GW (G0W0@HSE06) run on NiSnF6 [R-3] finished: calculated maximum bandgap in the neighbourhood of the Fermi energy = 7.226 eV, calculated E_LUMO − E_HOMO = 7.226 eV
PET-OMAD-S+D3(BJ) (machine-learned potential) run on AgAu2CuIn4Te8 [Amm2] finished: highest Gamma-point phonon wavenumber of the calculated cell = 191.1 cm-1, mixing enthalpy with respect to I-42m AuCuIn2Te4 and I-42m AuAgIn2Te4 = 1.418 meV atom⁻¹
optB88-vdW run on HfIrSn [F-43m], (110) surface, 6.7 Å film finished: workfunction = 4.05 eV
r2SCAN run on Fe3RhTi4 [P4/mmm] (remark: doubtful) finished: magnetic moment = 0.12 μ_B/atom